Calculated properties

crystal, case, method, remark, result
"SiH2Cl2* → SiHCl2* + H* on CoSi2(111), Si-terminated, 1.8 PF3 nm⁻² precoverage", in-plane cell area 1.12 nm², rev-vdW-DF2, -, "TS Si···H distance (bond cleavage) 1.54 Å; transition-state imaginary-mode wavenumber with immobile slab atoms, sign dropped 60 cm⁻¹; net Bader charge on the adsorbate in the activated complex -0.02 e; ZPVE correction to the forward barrier height -0.05 eV"
formation of SiH2Cl* and H* from SiH3Cl* on the Ni/Si-terminated NiSi(111) slab with CH2CHCH2 preadsorbed at a surface density of 1.7 nm⁻², in-plane cell area 1.16 nm², rev-vdW-DF2, "the barrier may be too low, as DFT didn't follow the whole path", "TS Si···H distance (bond cleavage) 2.04 Å; transition-state imaginary-mode wavenumber with immobile slab atoms, sign dropped 212 cm⁻¹; net Bader charge on the adsorbate in the activated complex -0.15 e; ZPVE correction to the forward barrier height -0.03 eV"
"SiH3CH3* → SiH2CH3* + H* on NiSi2(111), Si-terminated, 5.2 CH2CHCH2 nm⁻² precoverage", in-plane cell area 1.15 nm², rev-vdW-DF2, the layer has a lower arrangement that the search missed; the surface itself rearranges; the search may have missed a lower arrangement of the layer, "TS Si···H distance (bond cleavage) 1.84 Å; transition-state imaginary-mode wavenumber with immobile slab atoms, sign dropped 887 cm⁻¹; net Bader charge on the adsorbate in the activated complex -0.22 e; ZPVE correction to the forward barrier height -0.06 eV"
surface step Si2H6* + Cl* → SiH3SiH2* + HCl* on the Si-terminated (112) surface of tetragonal WSi2 with 8.0 pre-adsorbed Cl per nm², in-plane cell area 1.24 nm², rev-vdW-DF2, "the layer has a lower arrangement that the search missed; the barrier may be too high, as the path starts above the reactants' lowest state; the surface itself rearranges; the layer rearranges into a higher form than its reference, and a lower one may exist; may include a further rebuilding of the surface", "TS Si···H distance (bond cleavage) 1.79 Å; H-Cl separation at the saddle point for the nascent bond 1.59 Å; transition-state imaginary-mode wavenumber with immobile slab atoms, sign dropped 723 cm⁻¹; net Bader charge on the adsorbate in the activated complex -0.15 e; ZPVE correction to the forward barrier height -0.08 eV"